optB88-vdW//rev-vdW-DF2 predicts that Cu(hfac)(vtms) adsorbed on Al/Cu-terminated θ-CuAl2(101) (hfac: hexafluoroacetylacetonate, vtms: vinyltrimethylsilane, SiC5H12) (remark: the same calculation in rev-vdW-DF2 missed its lab check on binding energies; some starts fell apart, so it may be short-lived) has a harmonic Gibbs free energy of adsorption at 10 Pa and 200 °C of -1.06 eV, a harmonic Gibbs free energy of adsorption at 10 Pa and 300 °C of -0.76 eV and a harmonic Gibbs free energy of adsorption at 10 Pa and 400 °C of -0.47 eV.

RPBE//rev-vdW-DF2 gives adsorbed CH₂CHCCH on Al-terminated NiAl(100) (remark: the same calculation in rev-vdW-DF2 missed its lab check on binding energies) a harmonic Gibbs free energy of adsorption at 10 Pa and 200 °C of -1.38 eV, a harmonic Gibbs free energy of adsorption at 10 Pa and 300 °C of -1.07 eV and a harmonic Gibbs free energy of adsorption at 10 Pa and 400 °C of -0.77 eV.

RPBE//rev-vdW-DF2 gives CH₃C(O)CHCCH₂ adsorbed on Al/Cu-terminated η2-CuAl(001) (axes b < c < a) (remark: the same calculation in rev-vdW-DF2 missed its lab check on binding energies) a harmonic Gibbs free energy of adsorption at 10 Pa and 200 °C of -0.58 eV, a harmonic Gibbs free energy of adsorption at 10 Pa and 300 °C of -0.27 eV and a harmonic Gibbs free energy of adsorption at 10 Pa and 400 °C of 0.03 eV.

optB88-vdW//rev-vdW-DF2 gives RhCl3 adsorbed on Rh(100) (remark: the same calculation in rev-vdW-DF2 missed its lab check on binding energies; a pose with a barely broken bond is lower; some starts fell apart, so it may be short-lived) a harmonic Gibbs free energy of adsorption at 10 Pa and 200 °C of -3.64 eV, a harmonic Gibbs free energy of adsorption at 10 Pa and 300 °C of -3.35 eV and a harmonic Gibbs free energy of adsorption at 10 Pa and 400 °C of -3.05 eV.